DFT results

According to r2SCAN, an O atom (bonded to 1 In and 2 Ga; 3.94 Å from the defect) at an O vacancy holding one H (charge -1; as H on metal; the missing O was bonded to 1 In and 3 Ga; nearest metals In at 2.0 Å, Ga at 2.1 Å, Ga at 2.2 Å, Ga at 2.4 Å and Ga at 3.2 Å) in amorphous In-Ga oxide (In:Ga = 1:2) (remark: not checked against measurements; a learned potential made the glass; metals trap two of the electrons, and in HSE06 such forms are almost never as stable as charge +1; without the cell's charged background, about 0.2 eV higher per unit of positive charge; with the core hole its sign may differ) has an initial-state O 1s binding-energy shift (relative to its element's mean in the defect-free film) of -0.12 eV and an initial-state O 1s binding-energy shift (relative to the same atom without the defect) of -0.03 eV.
According to PBE0-D3(BJ) on r2SCAN+rVV10 geometries, the reaction P-O + NH3 → P-NH2 + H-O of one molecule with one P-O bond in phosphosilicate glass with one P to eight Si (modelled as Si32P4O74) (at one 1.58 Å bond picked for a low transition state, with the attacked P bonded to 4 O, and the leaving O to 2 P at an angle of 132° to the bond) (remark: the glass is a bond-switching model) has a calculated gap of the cell at Γ (before the molecule comes) of 7.79 eV, a calculated gap of the cell at Γ (with the molecule beside it, before it reacts) of 7.25 eV, a calculated gap of the cell at Γ (at the transition state) of 6.63 eV and a calculated gap of the cell at Γ (in the product) of 7.29 eV.